Relaxed structures from a DFT study of Ti substituting for Al at the coincidence interface of RuAl(110) with Ta-terminated WC-type TaN(0001)

They can include metastable forms and reference structures, such as a clean host or a free molecule. Learned potentials proposed many of the starting structures, and made any amorphous part.

A periodic cell (Al71N60Ru72Ta80Ti), relaxed in r2SCAN with the first 64 atoms held:
284
Lattice="5.9655 8.4365 0 -11.931 8.4365 0 0.6049 -0.4314 24.0188" pbc="T T T"
Ru -0.198 3.877 0.05
Ru 2.674 3.873 0.046
Ru -9.371 7.977 0.029
Ru 2.785 8.096 0.05
Ru 5.657 8.091 0.046
Ru -6.388 12.195 0.029
Ru -3.021 3.96 0.136
Ru -6.536 7.944 0.085
Ru -0.039 8.178 0.136
Ru -3.553 12.163 0.085
Al -7.869 5.762 0.229
Al -4.887 9.981 0.229
Al 1.196 1.733 0.281
Al -4.742 5.963 0.293
Al 4.179 5.951 0.281
Al -1.648 6.105 0.28
Al -1.759 10.181 0.293
Al 1.334 10.323 0.28
Al -1.744 1.773 0.514
Al 1.239 5.992 0.514
Al -7.832 10.123 0.498
Al -4.849 14.341 0.498
N -7.121 5.087 20.329
N -4.138 9.305 20.329
N 0.288 2.91 20.411
N 2.993 4.179 20.408
N -2.124 4.574 20.388
N 0.577 5.854 20.417
N -4.454 6.329 20.361
N -9.497 6.762 20.38
N 3.271 7.128 20.411
N -1.829 7.568 20.38
N -6.803 8.029 20.374
N 5.976 8.397 20.408
N 0.858 8.792 20.388
N -9.223 9.69 20.395
N 3.56 10.072 20.417
N -1.472 10.547 20.361
N -6.514 10.981 20.38
N 1.154 11.786 20.38
N -3.82 12.247 20.374
N -6.24 13.908 20.395
Ta -5.48 4.962 21.841
Ta -7.744 6.663 21.811
Ta -5.074 7.925 21.828
Ta -2.498 9.18 21.841
Ta -4.761 10.881 21.811
Ta -2.091 12.143 21.828
Ta -0.699 1.495 21.908
Ta 2.005 2.802 21.868
Ta -3.192 3.158 21.86
Ta -0.463 4.375 21.855
Ta 2.284 5.713 21.908
Ta -2.798 6.119 21.855
Ta 4.987 7.02 21.868
Ta -0.21 7.376 21.86
Ta -10.173 8.265 21.854
Ta 2.52 8.593 21.855
Ta -7.499 9.578 21.879
Ta 0.185 10.337 21.855
Ta -7.19 12.484 21.854
Ta -4.517 13.796 21.879
Ru -2.602 7.623 24.012
Ru 0.381 11.841 24.012
Al -4.739 3.883 2.287
Ru -6.282 5.933 2.281
Ru -3.242 5.973 2.319
Al -10.754 8.018 2.336
Al -4.776 8.024 2.27
Al -1.755 8.1 2.286
Ru -6.263 10.117 2.333
Ru -3.295 10.151 2.276
Ru -0.259 10.192 2.319
Al -7.773 12.236 2.335
Al -1.792 12.243 2.266
Ru -3.28 14.336 2.335
Ru -0.249 1.739 2.404
Al -1.721 3.864 2.388
Al 1.21 3.879 2.356
Ru -0.288 5.99 2.385
Ru 2.739 5.958 2.41
Al -7.816 8.031 2.365
Al 1.262 8.081 2.389
Al 4.192 8.097 2.353
Ru -9.308 10.163 2.387
Ru 2.694 10.208 2.385
Al -4.834 12.25 2.36
Ru -6.326 14.382 2.39
Al -7.749 5.933 4.447
Al -4.769 5.944 4.432
Ru -9.261 8.047 4.441
Ru -6.253 8.04 4.417
Ru -3.269 8.05 4.409
Al -7.753 10.15 4.448
Al -4.748 10.149 4.424
Al -1.785 10.16 4.432
Ru -6.276 12.259 4.437
Ru -3.267 12.257 4.407
Ru -0.289 12.269 4.408
Al -1.776 1.747 4.513
Al 1.174 1.739 4.517
Ru 2.69 3.839 4.46
Ru -3.27 3.851 4.451
Ru -0.29 3.861 4.478
Al -1.782 5.961 4.501
Al 1.208 5.963 4.512
Al 4.173 5.956 4.537
Ru -0.286 8.07 4.451
Ru 2.695 8.078 4.479
Ru 5.671 8.059 4.457
Al 1.2 10.18 4.503
Al -4.769 14.368 4.461
Al -4.768 3.827 6.548
Al -4.759 8.036 6.523
Al -1.785 8.046 6.548
Al -7.752 8.052 6.5
Ru -6.242 10.156 6.537
Al -7.742 12.29 6.55
Al -4.76 12.271 6.485
Al -1.787 12.259 6.527
Ru -0.297 1.748 6.621
Al -1.787 3.85 6.603
Al 1.191 3.859 6.564
Ru -6.267 5.931 6.553
Ru -3.283 5.935 6.586
Ru -0.289 5.961 6.625
Ru 2.683 5.967 6.621
Al -10.732 8.066 6.551
Al 1.194 8.07 6.602
Al 4.183 8.07 6.57
Ru -3.285 10.146 6.553
Ru -9.237 10.181 6.559
Ru -0.302 10.156 6.587
Ru 2.695 10.177 6.625
Ru -6.237 14.391 6.582
Ru -3.273 14.376 6.564
Al -4.824 5.9 8.646
Ru -9.203 8.038 8.639
Ru -6.297 8.02 8.627
Al -1.855 10.137 8.646
Ti -7.722 10.168 8.611
Ru -6.2 12.279 8.629
Ru -3.338 12.259 8.625
Al 1.263 1.75 8.665
Ru -3.3 3.825 8.742
Ru -0.263 3.869 8.727
Ru 2.685 3.889 8.667
Al -7.763 5.897 8.675
Al -1.796 5.915 8.748
Al 4.247 5.972 8.662
Ru -3.278 8.001 8.671
Ru -0.323 8.053 8.743
Ru 2.717 8.088 8.726
Ru 5.68 8.092 8.673
Al -4.776 10.117 8.674
Al 1.185 10.134 8.749
Ru -0.298 12.221 8.669
Al -4.751 14.412 8.69
Al -1.763 1.771 8.763
Al 1.209 6.003 8.764
Al -4.832 8.009 10.522
Al -10.698 8.098 10.543
Al -1.861 12.231 10.514
Al -7.709 12.311 10.53
Al -1.766 3.859 10.743
Al -7.737 8.062 10.743
Al 1.214 8.079 10.744
Al -4.754 12.277 10.745
Al -4.888 3.649 10.787
Al 1.333 3.999 10.774
Al -1.905 7.869 10.789
Al 4.317 8.216 10.77
Ru -0.04 1.858 10.919
Ru -3.552 5.834 10.932
Ru 2.942 6.076 10.914
Ru -0.573 10.057 10.93
Ru -6.384 5.86 10.988
Ru -0.23 5.946 11.044
Ru -3.402 10.081 10.993
Ru -9.153 10.204 10.992
Ru -6.257 10.198 10.983
Ru 2.755 10.163 11.043
Ru -6.166 14.41 10.991
Ru -3.285 14.419 10.979
Ta -0.804 1.466 13.213
Ta 1.919 2.692 13.214
Ta -3.091 3.264 13.211
Ta -0.413 4.424 13.207
Ta -5.356 4.97 13.223
Ta 2.178 5.687 13.211
Ta -2.685 6.224 13.21
Ta -7.786 6.587 13.181
Ta 4.904 6.909 13.21
Ta -0.109 7.483 13.212
Ta -5.107 7.895 13.153
Ta -10.247 8.252 13.158
Ta 2.57 8.641 13.207
Ta -2.373 9.19 13.224
Ta -7.542 9.56 13.18
Ta 0.298 10.443 13.208
Ta -4.802 10.807 13.186
Ta -2.124 12.114 13.15
Ta -7.262 12.467 13.15
Ta -4.561 13.779 13.177
N -7.108 5.08 14.649
N -6.834 8.014 14.639
N -6.55 10.939 14.64
N -3.851 12.232 14.64
N -6.273 13.886 14.649
N -3.567 15.156 14.64
N 0.259 2.882 14.682
N -4.735 3.39 14.711
N 2.962 4.168 14.652
N -2.069 4.628 14.693
N 0.555 5.869 14.684
N -4.415 6.339 14.657
N 3.242 7.099 14.68
N -1.752 7.608 14.711
N 5.945 8.387 14.655
N 0.914 8.847 14.692
N -4.125 9.299 14.65
N -9.256 9.667 14.65
N 3.538 10.087 14.685
N -1.431 10.558 14.656
Ta -0.707 1.501 16.1
Ta 1.98 2.775 16.089
Ta -3.071 3.216 16.102
Ta -0.4 4.461 16.102
Ta -5.443 4.926 16.087
Ta 2.276 5.719 16.099
Ta -2.761 6.182 16.095
Ta -7.836 6.609 16.065
Ta 4.963 6.993 16.088
Ta -0.088 7.434 16.102
Ta -5.144 7.881 16.056
Ta -10.243 8.265 16.065
Ta 2.583 8.679 16.101
Ta -2.46 9.144 16.088
Ta -7.548 9.545 16.071
Ta 0.222 10.401 16.095
Ta -4.853 10.827 16.066
Ta -2.161 12.099 16.056
Ta -7.261 12.483 16.063
Ta -4.565 13.764 16.07
N 0.294 2.91 17.542
N 2.985 4.185 17.533
N -2.084 4.612 17.539
N -7.141 5.061 17.505
N 0.597 5.867 17.544
N -4.457 6.329 17.516
N 3.277 7.128 17.542
N -1.779 7.579 17.532
N -6.838 8.018 17.506
N 5.968 8.403 17.534
N 0.899 8.831 17.538
N -4.159 9.28 17.505
N -9.237 9.676 17.523
N 3.58 10.085 17.544
N -1.474 10.548 17.516
N -6.552 10.956 17.512
N 1.203 11.797 17.532
N -3.855 12.236 17.506
N -6.254 13.895 17.522
N -3.569 15.174 17.512
Ta -7.831 6.616 18.94
Ta -5.145 7.881 18.943
Ta -4.848 10.834 18.94
Ta -2.162 12.099 18.943
Ta -0.701 1.505 18.997
Ta 1.992 2.781 18.977
Ta -3.088 3.194 18.978
Ta -0.405 4.459 18.983
Ta -5.451 4.919 18.954
Ta 2.282 5.724 18.996
Ta -2.78 6.162 18.967
Ta 4.975 6.999 18.976
Ta -0.106 7.412 18.978
Ta -10.229 8.283 18.965
Ta 2.577 8.678 18.983
Ta -2.468 9.137 18.954
Ta -7.535 9.562 18.968
Ta 0.203 10.38 18.967
Ta -7.246 12.501 18.964
Ta -4.552 13.78 18.968

A periodic cell (Al71N60Ru72Ta80Ti), relaxed in r2SCAN with the first 64 atoms held:
284
Lattice="5.9655 8.4365 0 -11.931 8.4365 0 0.6049 -0.4314 24.0188" pbc="T T T"
Ru -0.198 3.877 0.05
Ru 2.674 3.873 0.046
Ru -9.371 7.977 0.029
Ru 2.785 8.096 0.05
Ru 5.657 8.091 0.046
Ru -6.388 12.195 0.029
Ru -3.021 3.96 0.136
Ru -6.536 7.944 0.085
Ru -0.039 8.178 0.136
Ru -3.553 12.163 0.085
Al -7.869 5.762 0.229
Al -4.887 9.981 0.229
Al 1.196 1.733 0.281
Al -4.742 5.963 0.293
Al 4.179 5.951 0.281
Al -1.648 6.105 0.28
Al -1.759 10.181 0.293
Al 1.334 10.323 0.28
Al -1.744 1.773 0.514
Al 1.239 5.992 0.514
Al -7.832 10.123 0.498
Al -4.849 14.341 0.498
N -7.121 5.087 20.329
N -4.138 9.305 20.329
N 0.288 2.91 20.411
N 2.993 4.179 20.408
N -2.124 4.574 20.388
N 0.577 5.854 20.417
N -4.454 6.329 20.361
N -9.497 6.762 20.38
N 3.271 7.128 20.411
N -1.829 7.568 20.38
N -6.803 8.029 20.374
N 5.976 8.397 20.408
N 0.858 8.792 20.388
N -9.223 9.69 20.395
N 3.56 10.072 20.417
N -1.472 10.547 20.361
N -6.514 10.981 20.38
N 1.154 11.786 20.38
N -3.82 12.247 20.374
N -6.24 13.908 20.395
Ta -5.48 4.962 21.841
Ta -7.744 6.663 21.811
Ta -5.074 7.925 21.828
Ta -2.498 9.18 21.841
Ta -4.761 10.881 21.811
Ta -2.091 12.143 21.828
Ta -0.699 1.495 21.908
Ta 2.005 2.802 21.868
Ta -3.192 3.158 21.86
Ta -0.463 4.375 21.855
Ta 2.284 5.713 21.908
Ta -2.798 6.119 21.855
Ta 4.987 7.02 21.868
Ta -0.21 7.376 21.86
Ta -10.173 8.265 21.854
Ta 2.52 8.593 21.855
Ta -7.499 9.578 21.879
Ta 0.185 10.337 21.855
Ta -7.19 12.484 21.854
Ta -4.517 13.796 21.879
Ru -2.602 7.623 24.012
Ru 0.381 11.841 24.012
Al -4.74 3.882 2.291
Ru -6.282 5.934 2.279
Ru -3.242 5.973 2.316
Al -10.756 8.018 2.333
Al -4.774 8.024 2.271
Al -1.758 8.1 2.289
Ru -6.264 10.117 2.335
Ru -3.3 10.152 2.281
Ru -0.259 10.192 2.319
Al -7.774 12.236 2.333
Al -1.792 12.242 2.268
Ru -3.283 14.336 2.331
Ru -0.244 1.739 2.41
Al -1.719 3.863 2.388
Al 1.212 3.879 2.354
Ru -0.285 5.99 2.381
Ru 2.739 5.959 2.41
Al -7.816 8.031 2.362
Al 1.264 8.082 2.387
Al 4.194 8.098 2.355
Ru -9.308 10.164 2.39
Ru 2.695 10.208 2.384
Al -4.836 12.248 2.358
Ru -6.325 14.382 2.39
Al -7.762 5.934 4.43
Al -4.768 5.944 4.418
Ru -9.263 8.046 4.434
Ru -6.252 8.036 4.415
Ru -3.271 8.05 4.416
Ru -0.284 8.072 4.449
Al -4.766 10.151 4.445
Al -1.787 10.163 4.431
Ru -6.279 12.265 4.434
Ru -3.273 12.258 4.406
Ru -0.291 12.275 4.415
Al -1.776 1.746 4.511
Al 1.193 1.74 4.536
Ru 2.693 3.844 4.459
Ru -3.267 3.854 4.452
Ru -0.285 3.858 4.476
Al -1.767 5.963 4.482
Al 1.206 5.964 4.514
Al 4.174 5.959 4.538
Ru 2.694 8.077 4.478
Ru 5.674 8.062 4.458
Al -7.752 10.15 4.461
Al 1.2 10.182 4.5
Al -4.77 14.37 4.463
Al -4.765 3.82 6.543
Ru -6.275 5.925 6.542
Al -4.769 8.041 6.529
Al -1.781 8.049 6.548
Al -7.755 8.052 6.486
Al -4.767 12.266 6.491
Al -1.801 12.254 6.519
Ru -0.296 1.749 6.618
Al -1.778 3.846 6.596
Al 1.199 3.856 6.566
Ru -3.273 5.935 6.568
Ru -0.292 5.961 6.628
Ru 2.685 5.97 6.621
Al -10.723 8.069 6.552
Al 1.194 8.071 6.603
Al 4.184 8.073 6.567
Ru -3.286 10.146 6.553
Ru -9.22 10.179 6.582
Ru -6.258 10.153 6.564
Ru -0.302 10.159 6.587
Ru 2.696 10.177 6.625
Al -7.741 12.288 6.552
Ru -6.237 14.395 6.583
Ru -3.271 14.374 6.565
Ti -4.822 5.901 8.598
Ru -9.186 8.055 8.629
Ru -6.328 8.059 8.625
Al -1.857 10.139 8.649
Ru -6.207 12.275 8.632
Ru -3.334 12.263 8.628
Al 1.265 1.752 8.663
Ru -3.292 3.81 8.735
Ru -0.267 3.873 8.725
Ru 2.691 3.882 8.67
Al -7.765 5.906 8.68
Al 4.248 5.97 8.665
Ru -3.278 8.025 8.672
Ru -0.324 8.051 8.74
Ru 2.719 8.089 8.725
Ru 5.681 8.091 8.67
Al -4.783 10.131 8.674
Al 1.182 10.129 8.75
Al -7.739 10.213 8.688
Ru -0.313 12.21 8.657
Al -4.747 14.415 8.688
Al -1.748 1.762 8.762
Al -1.804 5.919 8.752
Al 1.218 5.998 8.764
Al -4.848 8.017 10.518
Al -10.686 8.101 10.529
Al -1.86 12.238 10.519
Al -7.709 12.323 10.531
Al -1.764 3.862 10.745
Al -7.752 8.063 10.747
Al 1.212 8.085 10.742
Al -4.761 12.278 10.744
Al -4.885 3.666 10.777
Al 1.333 4.001 10.769
Al -1.896 7.876 10.788
Al 4.319 8.218 10.77
Ru -0.041 1.859 10.915
Ru -3.537 5.847 10.938
Ru 2.94 6.08 10.916
Ru -0.572 10.066 10.931
Ru -6.387 5.879 10.992
Ru -0.229 5.95 11.045
Ru -3.402 10.083 10.99
Ru -9.147 10.204 10.991
Ru -6.271 10.199 10.983
Ru 2.755 10.167 11.041
Ru -6.161 14.42 10.992
Ru -3.285 14.415 10.983
Ta -0.805 1.467 13.211
Ta 1.921 2.694 13.209
Ta -3.09 3.268 13.21
Ta -0.413 4.425 13.207
Ta -5.354 4.971 13.225
Ta 2.179 5.685 13.212
Ta -2.683 6.227 13.221
Ta -7.792 6.585 13.184
Ta 4.903 6.911 13.21
Ta -0.107 7.482 13.212
Ta -5.105 7.89 13.153
Ta -10.248 8.254 13.152
Ta 2.569 8.641 13.206
Ta -2.374 9.19 13.223
Ta -7.544 9.562 13.178
Ta 0.3 10.445 13.209
Ta -4.803 10.805 13.183
Ta -2.127 12.115 13.154
Ta -7.264 12.47 13.153
Ta -4.561 13.779 13.178
N -7.108 5.08 14.65
N -6.834 8.013 14.638
N -4.126 9.299 14.65
N -9.257 9.668 14.648
N -6.55 10.939 14.639
N -3.852 12.232 14.64
N -6.274 13.886 14.649
N -3.568 15.158 14.639
N 0.26 2.883 14.68
N -4.734 3.39 14.712
N 2.963 4.169 14.653
N -2.068 4.629 14.695
N 0.556 5.869 14.685
N -4.414 6.34 14.66
N 3.243 7.1 14.681
N -1.752 7.608 14.713
N 5.945 8.387 14.652
N 0.915 8.847 14.693
N 3.538 10.088 14.684
N -1.431 10.559 14.656
Ta -0.707 1.501 16.099
Ta 1.98 2.775 16.088
Ta -3.071 3.216 16.103
Ta -0.399 4.461 16.102
Ta -5.444 4.926 16.088
Ta 2.276 5.719 16.099
Ta -2.761 6.183 16.098
Ta -7.837 6.609 16.066
Ta 4.963 6.993 16.088
Ta -0.088 7.434 16.103
Ta -5.144 7.882 16.057
Ta -10.244 8.265 16.063
Ta 2.583 8.679 16.101
Ta -2.46 9.145 16.088
Ta -7.548 9.546 16.07
Ta 0.222 10.401 16.095
Ta -4.854 10.827 16.065
Ta -2.161 12.1 16.056
Ta -7.261 12.483 16.064
Ta -4.565 13.764 16.07
N 0.294 2.91 17.542
N 2.985 4.185 17.533
N -2.084 4.612 17.539
N -7.141 5.061 17.505
N 0.597 5.867 17.544
N -4.457 6.33 17.517
N 3.277 7.128 17.542
N -1.779 7.58 17.533
N -6.839 8.018 17.506
N 5.968 8.404 17.533
N 0.899 8.831 17.538
N -4.159 9.28 17.505
N -9.237 9.677 17.522
N 3.58 10.085 17.544
N -1.474 10.548 17.516
N -6.552 10.956 17.511
N 1.203 11.797 17.532
N -3.856 12.236 17.506
N -6.254 13.895 17.522
N -3.57 15.174 17.511
Ta -7.831 6.616 18.94
Ta -5.145 7.881 18.943
Ta -4.849 10.834 18.94
Ta -2.162 12.099 18.943
Ta -0.701 1.505 18.996
Ta 1.992 2.781 18.976
Ta -3.088 3.194 18.978
Ta -0.405 4.459 18.983
Ta -5.451 4.919 18.954
Ta 2.282 5.724 18.996
Ta -2.78 6.162 18.968
Ta 4.975 7 18.976
Ta -0.106 7.412 18.978
Ta -10.229 8.283 18.964
Ta 2.578 8.678 18.983
Ta -2.468 9.138 18.954
Ta -7.535 9.562 18.968
Ta 0.203 10.38 18.967
Ta -7.246 12.501 18.964
Ta -4.552 13.78 18.968

A periodic cell (Al71N60Ru72Ta80Ti), relaxed in r2SCAN with the first 64 atoms held:
284
Lattice="5.9655 8.4365 0 -11.931 8.4365 0 0.6049 -0.4314 24.0188" pbc="T T T"
Ru -0.198 3.877 0.05
Ru 2.674 3.873 0.046
Ru -9.371 7.977 0.029
Ru 2.785 8.096 0.05
Ru 5.657 8.091 0.046
Ru -6.388 12.195 0.029
Ru -3.021 3.96 0.136
Ru -6.536 7.944 0.085
Ru -0.039 8.178 0.136
Ru -3.553 12.163 0.085
Al -7.869 5.762 0.229
Al -4.887 9.981 0.229
Al 1.196 1.733 0.281
Al -4.742 5.963 0.293
Al 4.179 5.951 0.281
Al -1.648 6.105 0.28
Al -1.759 10.181 0.293
Al 1.334 10.323 0.28
Al -1.744 1.773 0.514
Al 1.239 5.992 0.514
Al -7.832 10.123 0.498
Al -4.849 14.341 0.498
N -7.121 5.087 20.329
N -4.138 9.305 20.329
N 0.288 2.91 20.411
N 2.993 4.179 20.408
N -2.124 4.574 20.388
N 0.577 5.854 20.417
N -4.454 6.329 20.361
N -9.497 6.762 20.38
N 3.271 7.128 20.411
N -1.829 7.568 20.38
N -6.803 8.029 20.374
N 5.976 8.397 20.408
N 0.858 8.792 20.388
N -9.223 9.69 20.395
N 3.56 10.072 20.417
N -1.472 10.547 20.361
N -6.514 10.981 20.38
N 1.154 11.786 20.38
N -3.82 12.247 20.374
N -6.24 13.908 20.395
Ta -5.48 4.962 21.841
Ta -7.744 6.663 21.811
Ta -5.074 7.925 21.828
Ta -2.498 9.18 21.841
Ta -4.761 10.881 21.811
Ta -2.091 12.143 21.828
Ta -0.699 1.495 21.908
Ta 2.005 2.802 21.868
Ta -3.192 3.158 21.86
Ta -0.463 4.375 21.855
Ta 2.284 5.713 21.908
Ta -2.798 6.119 21.855
Ta 4.987 7.02 21.868
Ta -0.21 7.376 21.86
Ta -10.173 8.265 21.854
Ta 2.52 8.593 21.855
Ta -7.499 9.578 21.879
Ta 0.185 10.337 21.855
Ta -7.19 12.484 21.854
Ta -4.517 13.796 21.879
Ru -2.602 7.623 24.012
Ru 0.381 11.841 24.012
Al -4.741 3.883 2.287
Ru -6.282 5.933 2.282
Ru -3.242 5.974 2.319
Al -10.756 8.019 2.336
Al -4.775 8.023 2.267
Al -1.758 8.101 2.288
Ru -6.26 10.117 2.331
Ru -3.299 10.152 2.282
Ru -0.26 10.192 2.32
Al -7.773 12.238 2.333
Al -1.792 12.242 2.268
Ru -3.28 14.336 2.335
Ru -0.246 1.74 2.405
Al -1.72 3.864 2.39
Al 1.21 3.879 2.359
Ru -0.289 5.99 2.384
Ru 2.737 5.958 2.409
Al -7.817 8.03 2.362
Al 1.263 8.08 2.388
Al 4.193 8.096 2.356
Ru -9.306 10.164 2.387
Ru 2.691 10.208 2.38
Al -4.833 12.25 2.359
Ru -6.324 14.382 2.389
Ru -3.273 3.855 4.448
Al -7.751 5.934 4.448
Al -4.768 5.945 4.431
Ru -9.262 8.049 4.439
Ru -6.25 8.037 4.409
Ru -3.271 8.054 4.411
Ru -0.287 8.072 4.449
Al -7.739 10.149 4.444
Al -4.767 10.15 4.449
Al -1.785 10.163 4.432
Ru -6.276 12.263 4.432
Ru -3.27 12.256 4.409
Ru -0.29 12.272 4.411
Al -1.791 1.749 4.491
Al 1.191 1.74 4.521
Ru 2.693 3.841 4.463
Ru -0.289 3.86 4.482
Al -1.782 5.963 4.503
Al 1.207 5.965 4.51
Al 4.175 5.958 4.536
Ru 2.693 8.079 4.479
Ru 5.673 8.065 4.462
Al 1.2 10.182 4.503
Al -4.77 14.369 4.459
Al -4.765 3.826 6.548
Al -7.746 8.041 6.485
Al -4.772 8.043 6.527
Al -1.785 8.045 6.548
Al -7.73 12.293 6.546
Al -4.769 12.264 6.491
Al -1.788 12.261 6.526
Ru -0.31 1.752 6.597
Al -1.798 3.859 6.598
Al 1.198 3.86 6.565
Ru -6.265 5.927 6.552
Ru -3.288 5.942 6.586
Ru -0.287 5.96 6.627
Ru 2.683 5.968 6.62
Al -10.726 8.068 6.555
Al 1.193 8.072 6.603
Al 4.18 8.067 6.567
Ru -3.283 10.147 6.553
Ru -9.213 10.179 6.568
Ru -6.263 10.154 6.566
Ru -0.303 10.158 6.588
Ru 2.699 10.178 6.626
Ru -6.236 14.396 6.581
Ru -3.277 14.375 6.563
Ti 1.252 1.768 8.613
Al -4.837 5.92 8.646
Ru -9.18 8.041 8.631
Ru -6.322 8.044 8.624
Al -1.855 10.138 8.647
Ru -6.206 12.272 8.635
Ru -3.334 12.261 8.624
Ru -3.302 3.832 8.743
Ru -0.276 3.893 8.723
Ru 2.712 3.892 8.661
Al -7.753 5.89 8.672
Al -1.814 5.931 8.747
Al 4.25 5.969 8.665
Ru -3.283 8.011 8.67
Ru -0.322 8.051 8.743
Ru 2.721 8.091 8.723
Ru 5.673 8.078 8.672
Al -4.78 10.124 8.675
Al 1.186 10.134 8.749
Al -7.728 10.198 8.693
Ru -0.294 12.219 8.669
Al -4.746 14.409 8.687
Al -1.757 1.776 8.764
Al 1.223 6.002 8.766
Al -4.845 8.013 10.513
Al -10.686 8.092 10.535
Al -1.858 12.228 10.513
Al -7.704 12.314 10.537
Al -1.77 3.86 10.748
Al -7.733 8.054 10.747
Al 1.218 8.075 10.742
Al -4.754 12.274 10.743
Al -4.886 3.648 10.788
Al 1.331 3.983 10.76
Al -1.905 7.868 10.789
Al 4.309 8.208 10.768
Ru -0.052 1.843 10.923
Ru -3.557 5.839 10.931
Ru 2.942 6.069 10.916
Ru -0.57 10.054 10.93
Ru -6.383 5.858 10.99
Ru -0.227 5.943 11.043
Ru -3.4 10.078 10.991
Ru -9.138 10.19 10.996
Ru -6.266 10.195 10.984
Ru 2.756 10.161 11.045
Ru -6.159 14.412 10.993
Ru -3.281 14.414 10.98
Ta -0.806 1.467 13.222
Ta 1.922 2.696 13.214
Ta -3.09 3.265 13.213
Ta -0.411 4.42 13.206
Ta -5.355 4.97 13.223
Ta 2.178 5.686 13.212
Ta -2.684 6.225 13.209
Ta -7.786 6.585 13.183
Ta 4.902 6.912 13.21
Ta -0.107 7.483 13.211
Ta -5.108 7.895 13.15
Ta -10.241 8.259 13.155
Ta 2.571 8.642 13.207
Ta -2.373 9.189 13.223
Ta -7.54 9.56 13.181
Ta 0.297 10.443 13.209
Ta -4.802 10.806 13.182
Ta -2.126 12.113 13.15
Ta -7.263 12.471 13.155
Ta -4.56 13.778 13.177
N -7.108 5.08 14.648
N -6.833 8.014 14.64
N -4.125 9.298 14.648
N -6.549 10.939 14.64
N -3.851 12.232 14.639
N -6.273 13.887 14.648
N -3.567 15.158 14.639
N 0.26 2.882 14.684
N -4.734 3.39 14.711
N 2.963 4.169 14.654
N -2.068 4.628 14.692
N 0.555 5.869 14.685
N -4.414 6.34 14.656
N 3.243 7.1 14.681
N -1.752 7.608 14.71
N 5.945 8.389 14.656
N 0.914 8.847 14.693
N -9.256 9.667 14.651
N 3.538 10.087 14.687
N -1.431 10.558 14.656
Ta -0.706 1.501 16.102
Ta 1.98 2.775 16.09
Ta -3.071 3.216 16.103
Ta -0.399 4.461 16.102
Ta -5.443 4.926 16.087
Ta 2.276 5.72 16.099
Ta -2.761 6.183 16.094
Ta -7.836 6.609 16.065
Ta 4.963 6.993 16.088
Ta -0.088 7.434 16.102
Ta -5.143 7.881 16.056
Ta -10.243 8.265 16.065
Ta 2.583 8.679 16.102
Ta -2.46 9.144 16.087
Ta -7.547 9.546 16.071
Ta 0.222 10.401 16.095
Ta -4.853 10.827 16.065
Ta -2.161 12.099 16.056
Ta -7.26 12.483 16.064
Ta -4.565 13.764 16.07
N 0.294 2.91 17.543
N 2.986 4.185 17.534
N -2.084 4.613 17.538
N -7.141 5.061 17.504
N 0.597 5.867 17.544
N -4.457 6.329 17.515
N 3.277 7.128 17.542
N -1.779 7.579 17.532
N -6.838 8.018 17.506
N 5.968 8.403 17.535
N 0.899 8.831 17.538
N -4.158 9.28 17.504
N -9.237 9.677 17.523
N 3.579 10.085 17.545
N -1.474 10.548 17.515
N -6.552 10.956 17.512
N 1.203 11.797 17.532
N -3.855 12.236 17.506
N -6.254 13.895 17.522
N -3.569 15.174 17.511
Ta -7.831 6.616 18.94
Ta -5.145 7.881 18.943
Ta -4.848 10.834 18.94
Ta -2.162 12.099 18.943
Ta -0.701 1.505 18.997
Ta 1.992 2.781 18.977
Ta -3.088 3.194 18.978
Ta -0.405 4.46 18.983
Ta -5.451 4.919 18.954
Ta 2.282 5.724 18.997
Ta -2.78 6.162 18.966
Ta 4.975 6.999 18.976
Ta -0.106 7.412 18.978
Ta -10.229 8.283 18.965
Ta 2.577 8.678 18.983
Ta -2.468 9.137 18.954
Ta -7.534 9.562 18.968
Ta 0.203 10.38 18.967
Ta -7.246 12.501 18.965
Ta -4.552 13.78 18.968
